Computed values

Q: What does DFT-PBEsol give for MgZnH3F (space group Amm2)?
A: The density ρ is 3.139 g/cm³, the average nearest-neighbour interatomic distance is 1.830 angstrom, the unit-cell parameter a is 2.878 angstrom, the lattice parameter b is 6.301 angstrom, the lattice parameter c is 6.516 angstrom and the first-shell ⟨d⟩ at the Zn site is 1.706 angstrom.

Task: estimate the DFT-PBEsol result for Mo6TiPt (space group Pm-3).
Answer: density ρ 11.09 g/cm³, average nearest-neighbour interatomic distance 2.536 angstrom, unit-cell parameter a 4.968 angstrom and ⟨dNN⟩ (Ti site, 12-fold coordination) 2.771 angstrom

Task: estimate the DFT-PBE result for NbW3TiN5 (space group P3m1).
Answer: density ρ 12.26 g/cm³, average nearest-neighbour interatomic distance 2.176 angstrom, unit-cell parameter a 2.891 angstrom, lattice parameter c 14.26 angstrom and ⟨dNN⟩ (Ti site, 6-fold coordination) 2.198 angstrom

Q: What does DFT-PBEsol give for Ta2Mo (space group P-3m1)?
A: The density ρ is 15.08 g/cm³, the average nearest-neighbour interatomic distance is 2.756 angstrom, the unit-cell parameter a is 4.520 angstrom, the lattice parameter c is 2.848 angstrom and the ⟨dNN⟩ (Ta site, 8-fold coordination) is 2.804 angstrom.

Task: estimate the DFT-PBEsol result for MnAl (manganese aluminum) (space group Pm-3m).
Answer: density ρ 5.498 g/cm³, average nearest-neighbour interatomic distance 2.524 angstrom, unit-cell parameter a 2.914 angstrom and ⟨dNN⟩ (Mn site, 8-fold coordination) 2.524 angstrom
Measurements on it find a = 2.98 Å (CsCl type). Measurements on MnAl (τ (L1_0), P4/mmm) find a density of 5.2 g/cm³.

Q: What does DFT (LDA) give for Ni6SbS2 (space group I4mm)?
A: The density ρ is 7.939 g/cm³, the average nearest-neighbour interatomic distance is 2.245 angstrom, the unit-cell parameter a is 3.571 angstrom, the lattice parameter c is 17.65 angstrom and the first-shell ⟨d⟩ at the S site is 2.298 angstrom.

Task: estimate the DFT-PBE result for TaW2 (space group I4/mmm).
Answer: density ρ 18.14 g/cm³, average nearest-neighbour interatomic distance 2.770 angstrom, unit-cell parameter a 3.216 angstrom, lattice parameter c 9.714 angstrom and ⟨dNN⟩ (Ta site, 14-fold coordination) 2.983 angstrom

Q: What does DFT-PBE give for SnO2 (tin(IV) oxide) (space group P63/mmc)?
A: The density ρ is 2.828 g/cm³, the average nearest-neighbour interatomic distance is 1.930 angstrom, the unit-cell parameter a is 6.303 angstrom, the lattice parameter c is 10.29 angstrom and the ⟨dNN⟩ (Sn site, 4-fold coordination) is 1.930 angstrom.
As measured, SnO2 (cassiterite, P42/mnm) has a density of 6.99 g/cm³ (pure material).

Task: estimate the DFT-PBEsol result for cubic perovskite lead metastannate.
Answer: density ρ 9.187 g/cm³, average nearest-neighbour interatomic distance 2.205 angstrom, unit-cell parameter a 4.073 angstrom and ⟨dNN⟩ (Sn site, 6-fold coordination) 2.037 angstrom
When PbSnO3 (phase not stated) is measured, the density is 8.1 g/cm³.

Q: What does DFT-PBEsol give for PtNi3 (space group Pmmm)?
A: The density ρ is 13.18 g/cm³, the average nearest-neighbour interatomic distance is 2.469 angstrom, the unit-cell parameter a is 2.599 angstrom, the lattice parameter b is 3.520 angstrom, the lattice parameter c is 5.110 angstrom and the ⟨dNN⟩ (Pt site, 12-fold coordination) is 2.573 angstrom.

Q: What does DFT-PBE give for NbTa3Si4 (space group Pmmm)?
A: The density ρ is 9.807 g/cm³, the average nearest-neighbour interatomic distance is 2.597 angstrom, the unit-cell parameter a is 3.567 angstrom, the lattice parameter b is 4.702 angstrom, the lattice parameter c is 7.552 angstrom and the ⟨dNN⟩ (Ta site, 12-fold coordination) is 2.855 angstrom.

Task: estimate the DFT-r2SCAN result for Hf2TiO6 (space group P-3m1).
Answer: density ρ 9.078 g/cm³, average nearest-neighbour interatomic distance 2.111 angstrom, unit-cell parameter a 3.524 angstrom, lattice parameter c 8.518 angstrom and ⟨dNN⟩ (Ti site, 8-fold coordination) 2.107 angstrom

Q: What does DFT-PBEsol give for Hf2Si3CGe4 (space group R3m)?
A: The density ρ is 7.154 g/cm³, the average nearest-neighbour interatomic distance is 2.324 angstrom, the unit-cell parameter a is 3.125 angstrom, the lattice parameter c is 61.26 angstrom and the ⟨dNN⟩ (Hf site, 4-fold coordination) is 2.775 angstrom.

Task: estimate the r²SCAN+D3(BJ) result for AgNS2 (space group Imm2).
Answer: density ρ 4.358 g/cm³, average nearest-neighbour interatomic distance 1.771 angstrom, unit-cell parameter a 2.794 angstrom, lattice parameter b 9.729 angstrom, lattice parameter c 5.214 angstrom and first-shell ⟨d⟩ at the S site 1.649 angstrom

Q: What does DFT-PBE give for Ni (nickel) (space group I4/mmm) (remark: doubtful)?
A: The density ρ is 8.997 g/cm³, the average nearest-neighbour interatomic distance is 2.482 angstrom and the ⟨dNN⟩ (Ni site, 12-fold coordination) is 2.484 angstrom.
Measurements on Ni (fc cubic, Fm-3m) find a density of 8.91 g/cm³ (293 K).

Task: estimate the DFT-PBE result for YSc3Ga2N6 (space group Pmm2).
Answer: density ρ 5.330 g/cm³, average nearest-neighbour interatomic distance 2.206 angstrom, unit-cell parameter a 3.186 angstrom, lattice parameter b 4.618 angstrom, lattice parameter c 9.471 angstrom and ⟨dNN⟩ (Ga site, 6-fold coordination) 2.239 angstrom

Task: estimate the DFT-PBE result for Pb2AsTaS6 (space group C2/m).
Answer: density ρ 6.204 g/cm³, average nearest-neighbour interatomic distance 2.555 angstrom, unit-cell parameter a 11.85 angstrom, lattice parameter b 6.879 angstrom, lattice parameter c 7.003 angstrom and angle between the a and c axes of the conventional cell 126.0 deg

Q: What does DFT-PBE give for Mn3SnC (space group Pm-3m) (-1% biaxial strain in the (001) plane)?
A: The density ρ is 8.424 g/cm³, the average nearest-neighbour interatomic distance is 2.094 angstrom, the shortest bond length from Mn to its first coordination sphere is 1.928 angstrom, the maximum first-shell Mn–neighbour separation r_max is 1.959 angstrom and the ε⊥ (normal to the (001) plane) is 0.586 %.

Q: What does r²SCAN+D3(BJ) give for CuSnO2 (space group P4mm)?
A: The density ρ is 5.609 g/cm³, the average nearest-neighbour interatomic distance is 2.003 angstrom, the unit-cell parameter a is 3.788 angstrom, the lattice parameter c is 4.420 angstrom and the ⟨dNN⟩ (Cu site, 4-fold coordination) is 1.928 angstrom.

Q: What does DFT-PBE give for Ca2TaSnO6 (space group P4/mmm)?
A: The density ρ is 5.746 g/cm³, the average nearest-neighbour interatomic distance is 2.180 angstrom, the unit-cell parameter a is 4.089 angstrom, the lattice parameter c is 8.225 angstrom and the ⟨dNN⟩ (Ca site, 12-fold coordination) is 2.899 angstrom.

Q: What does DFT-PBE give for Ta3Si5 (space group Pmmm)?
A: The density ρ is 9.169 g/cm³, the average nearest-neighbour interatomic distance is 2.564 angstrom, the unit-cell parameter a is 3.535 angstrom, the lattice parameter b is 3.556 angstrom, the lattice parameter c is 9.841 angstrom and the ⟨dNN⟩ (Si site, 8-fold coordination) is 2.638 angstrom.

Q: What does DFT-PBEsol give for NaO (disodium peroxide) (space group P42/mmc)?
A: The density ρ is 2.022 g/cm³, the average nearest-neighbour interatomic distance is 2.101 angstrom, the unit-cell parameter a is 4.047 angstrom, the lattice parameter c is 3.910 angstrom and the ⟨dNN⟩ (Na site, 4-fold coordination) is 2.247 angstrom.
As measured, NaO (hexagonal, P-62m) has a density of 2.6 g/cm³.

Task: estimate the DFT-r2SCAN result for LiFeSb (space group P4/nmm).
Answer: density ρ 5.753 g/cm³, average nearest-neighbour interatomic distance 2.712 angstrom, unit-cell parameter a 3.918 angstrom, lattice parameter c 6.941 angstrom and ⟨dNN⟩ (Sb site, 4-fold coordination) 2.664 angstrom

Task: estimate the DFT-r2SCAN result for InAl3S6 (space group Cm).
Answer: density ρ 3.193 g/cm³, average nearest-neighbour interatomic distance 2.296 angstrom, unit-cell parameter a 15.83 angstrom, lattice parameter b 3.683 angstrom, lattice parameter c 7.089 angstrom and angle between the a and c axes of the conventional cell 102.5 deg

Task: estimate the DFT-PBEsol result for CuAlSn2P4 (space group I-4).
Answer: density ρ 4.294 g/cm³, average nearest-neighbour interatomic distance 2.347 angstrom, unit-cell parameter a 5.582 angstrom, lattice parameter c 11.22 angstrom and ⟨dNN⟩ (Al site, 4-fold coordination) 2.383 angstrom

Task: estimate the DFT-PBEsol result for PdCoSi2 (space group Pmn21).
Answer: density ρ 7.098 g/cm³, average nearest-neighbour interatomic distance 2.307 angstrom, unit-cell parameter a 3.235 angstrom, lattice parameter b 5.369 angstrom, lattice parameter c 5.967 angstrom and ⟨dNN⟩ (Co site, 10-fold coordination) 2.551 angstrom

Q: What does DFT-PBEsol give for AgCuPtSn (space group F-43m)?
A: The density ρ is 12.59 g/cm³, the average nearest-neighbour interatomic distance is 2.749 angstrom, the unit-cell parameter a is 6.350 angstrom and the ⟨dNN⟩ (Pt site, 8-fold coordination) is 2.749 angstrom.

Task: estimate the DFT-PBE result for LiCoO2 (space group P63mc).
Answer: density ρ 4.914 g/cm³, average nearest-neighbour interatomic distance 1.964 angstrom, unit-cell parameter a 2.836 angstrom, lattice parameter c 9.498 angstrom and min. NN distance for Co 1.927 angstrom
In the lab, it shows a = 2.806, c = 9.52 Å (O2). In the lab, LiCoO2 (layered rhombohedral, R-3m) shows a density of 5.05 g/cm³.

Q: What does DFT-PBEsol give for tetragonal perovskite strontium hafnium oxide?
A: The density ρ is 7.725 g/cm³, the average nearest-neighbour interatomic distance is 2.174 angstrom, the unit-cell parameter a is 5.715 angstrom, the lattice parameter c is 8.270 angstrom and the min. NN distance for Hf is 2.068 angstrom.
In experiments on SrHfO3 (perovskite), the density is 7.74 g/cm³ (from unit-cell volume).

Task: estimate the DFT-PBE result for TlO4F (space group F-43m).
Answer: density ρ 4.726 g/cm³, average nearest-neighbour interatomic distance 2.125 angstrom, unit-cell parameter a 7.392 angstrom and ⟨dNN⟩ (F site, 4-fold coordination) 2.020 angstrom

Q: What does DFT-r2SCAN give for Ga2Pb (space group P-3m1)?
A: The density ρ is 8.114 g/cm³, the average nearest-neighbour interatomic distance is 2.826 angstrom, the unit-cell parameter a is 3.615 angstrom, the lattice parameter c is 6.270 angstrom and the ⟨dNN⟩ (Ga site, 3-fold coordination) is 2.692 angstrom.

Task: estimate the DFT-PBEsol result for K4LiF5 (space group R-3m).
Answer: density ρ 2.610 g/cm³, average nearest-neighbour interatomic distance 2.520 angstrom, unit-cell parameter a 3.570 angstrom, lattice parameter c 44.67 angstrom and ⟨dNN⟩ (K site, 6-fold coordination) 2.609 angstrom